PBEsol predicts that cristobalite-like GeSe₂ (I-42d) (uniaxially strained by -1.6% along [100]) has a direction-averaged hole mass m_h (harmonic mean) of 0.365 m_0, an E_strain of 0.378 meV atom⁻¹ and a tension-positive uniaxial stress of -0.224 GPa. PBEsol predicts that ordered Mg₀.₅Cd₀.₅Te (I-42d) (uniaxially strained by +3% along [001]) (remark: without LO-TO splitting) has a highest optical phonon frequency at Γ of 258 cm-1. PBE gives the strontium calcium ruthenium oxide SrCaRu₂O₆ (I-42m) (+1% equibiaxial strain in (001), other strain components zero) a net magnetization of 0.39 μ_B/atom. r²SCAN gives tetragonal CaTiO₃ (I4/mcm) ((001) in-plane biaxial strain of +1.2%) a lattice parameter a of 5.437 Å, a cell parameter along the c axis of 7.737 Å, a volumetric mass density of 3.948 g/cm3, a mean nearest-neighbor separation of 2.050 Å, a minimum first-shell distance around Ti of 1.934 Å and a distance from Ti to its farthest first-shell neighbor of 1.968 Å. As measured, unstrained CaTiO3 (perovskite, Pnma) has a density of 4 g/cm³ (specific gravity). As measured, unstrained CaTiO3 (tetragonal I4/mcm) has a = 5.498, c = 7.783 Å (high-temperature phase, above 1498 K transition). PBEsol gives FeB-type TiSi (uniaxially strained by +0.8% along [001]) an atomic volume of 14.6 Å3/atom. LDA gives the lithium antimonide Li₃Sb (P4/mmm) an electronic DOS in a window of about ±0.2 eV centered on the Fermi energy of 0.458 states/eV per atom and an avg. Fermi velocity v_F of 5.468 10⁵ m/s. r²SCAN+rVV10 gives ordered Ge₀.₉Si₀.₁ (I-4m2) a direction-averaged hole mass m_h (harmonic mean) of 0.080 m_0. r²SCAN predicts that CdHgS2 (P-4m2) (+6.75% shear strain between [110] and [001]) (remark: without LO-TO splitting) has a highest optical phonon frequency at Γ of 278 cm-1. rigid-ion Morse (force field) predicts that Zn4SnSiO8 (F-43m) has a compression modulus of 154 GPa. PBE gives In₃Ga₂PAs₄ (Imm2) (+4.5% shear, axes [001] and [010]) a mean nearest-neighbor separation of 2.551 Å, a minimum first-shell distance around P of 2.462 Å and a distance from P to its farthest first-shell neighbor of 2.609 Å. MACE-MPA-0 (machine-learned potential) gives InBSb₂ (P3m1) ((11-20) in-plane biaxial strain of -0.8%) an E_strain of 0.942 meV atom⁻¹ and an average in-plane normal stress (+ tensile, − compressive) of -0.726 GPa. PBE gives ordered Hf₀.₇₅Zr₀.₂₅Se₂ (P-4m2) a calculated band gap of 0.18 eV.